Simulation summary

According to RPBE//rev-vdW-DF2, the reaction H2* → 2 H* on Ir(111) precovered with 1.2 (MeCp) per nm² (1.61 nm² cell) (remark: not checked against measurements) has a reaction energy (each species adsorbed separately) of -0.56 eV.
According to RPBE//rev-vdW-DF2, the TaF(a) → Ta(a) + F(a) dissociation step on the Si-terminated TaSi2(10-12) facet (remark: this method puts whole depositions too far uphill) has a reaction energy (each species adsorbed separately) of 1.37 eV.
At the RPBE//r²SCAN+rVV10 level, the reaction OH* + MeSO3H → O3SMe* + H2O (surface group's replacement) on hydroxylated wz-ZnO(0001) with 5.6 bridging OH per nm² (1.08 nm² cell) (remark: not checked against measurements; the polar slab has an unscreened field) shows a reaction energy (from the separated reactants to the separated products, at the best site found) of -0.95 eV.
According to rev-vdW-DF2//r²SCAN+rVV10, the reaction Si3H8(g) → SiH(SiH3)2* + H* (dissociative adsorption) at two neighbouring rebonded atoms at a step's foot (bare Si and bare Si) on clean 2×1-reconstructed Si(001) surface containing rebonded SB steps (4.73 nm² cell) (remark: not checked against measurements; a structure isn't fully relaxed; its electronic state is in doubt; other bonds change too; the steps were kept buckled, though a level form with spins is lower in some methods) has a reaction energy (from the separated reactants to the product) of -2.59 eV.